[PET-OMAD-S (machine-learned potential)] Cu2InGa5P4S4 (space group I-42m): polycrystalline transverse sound velocity = 2.892 km/s, Debye characteristic temperature from elastic data = 355.3 K
[rev-vdW-DF2] Ge2SeTe (space group Pmc21), sheet, 2 layers (remark: doubtful: the cells may differ in a second way, such as a distortion that only some of them made, so their differences needn't come from the stated change): IP = 4.54 eV
[DFT (PBEsol)] Hf₅Fe₄Ga (space group P4/mmm), (110) surface plane, 8.8 Å thin film: avg. NN distance r_NN = 2.601 Å, separation of the film's two opposite outermost atomic planes = 7.131 Å, shortest nearest-neighbor distance = 2.457 Å
[HSE06 hybrid DFT] paramelaconite (Cu₄O₃), substitutional cadmium on the copper site (4-fold site), site fraction 1/16: total spin moment per cell = 6.996 Bohr magnetons, max. atomic spin moment m_s = 0.698 Bohr magnetons
[DFT (PBEsol)] CaMgYZn (space group F-43m), (110) surface plane, 5.2 Å thin film: DOS within ~0.2 eV of E_F = 0.666 states/eV per atom
[r2SCAN meta-GGA] Ta₃TiC₂Sn₂ (space group P3m1), (11-20) surface plane, 6.4 Å thin film: avg. NN distance r_NN = 2.299 Å, separation of the film's two opposite outermost atomic planes = 5.413 Å, shortest nearest-neighbor distance = 2.050 Å
[HSE06 hybrid DFT] CuSn₂GaO₄ (space group C2/m), (100) surface plane, 16.9 Å thin film: IP = 4.97 eV
[DFT (PBEsol)] ordered In₀.₂Ga₀.₆Al₀.₂P (space group Imm2), (100) surface plane, 7.8 Å thin film: conduction band minimum below the vacuum level = 4.26 eV
[HISS+SOC] In₄AlN₃P₂ (space group R3m), (11-20) surface plane, 3.7 Å thin film: calculated bandgap energy = 2.91 eV
[DFT (PBEsol)] HfCoAl (space group P-62m) (remark: without LO-TO splitting): ω_max(Γ) = 353 cm⁻¹
[r2SCAN meta-GGA] ordered ScTe₀.₂₅Se₀.₇₅ (space group Pmmm), neutral oxygen interstitial, periodic cell with 32 atoms: largest atomic shift in the host crystal = 0.579 Å
[HSE06 hybrid DFT] 1T-niobium diselenide, substitutional nickel on the niobium site, site fraction 1/9: DOS within ~0.4 eV of E_F = 0.388 states/eV per atom